## BaPt2GeBi in P21/m
r²SCAN+SOC results
formation energy: -0.70 eV/atom

## Co₂La₂BC₃ in P1
HSE06 results
remark: doubtful: it includes the strain energy of another functional's geometry
energy of mixing from LaCoC2 and LaCoB2 in the Cc structure: 15.51 meV/atom

## Zr3Hf2TiPd6 in Cmmm
PBEsol results
density of states within about 0.4 eV of the Fermi level: 0.982 states/eV per atom
highest zone-centre vibration of the computed cell: 243.2 cm⁻¹
energy of mixing from ZrTiPd2 and ZrHfPd2 in the P4/mmm structure: 3.454 meV/atom

## Y2VO5 in C2/c
PBEsol+DMFT results
largest lasting moment of a d shell in the paramagnet: 0.965 μB
largest instantaneous moment of a d shell: 1.558 μB

## Cd3STe2 in P3m1, (11-20) surface, 6.6 Å film
HSE06 results
surface energy: 0.25 J/m2

## Fe₃La₂ in P3̄m1, Mo_Fe (6-fold site), 1 in 18
PBEsol results
substitution energy: 0.65 eV

## Pb₃TeO₄I₂ in C2, V_Pb× (site 3 of 3), 30-atom cell, from the pure elements
LDA results
remark: doubtful: it includes the strain energy of another functional's geometry
formation energy: 4.12 eV

## Sr2SnO4 in P42/ncm, Cd substituting for Sn, 1 in 4
HSE06 results
remark: doubtful: it includes the strain energy of another functional's geometry
substitution energy: 6.52 eV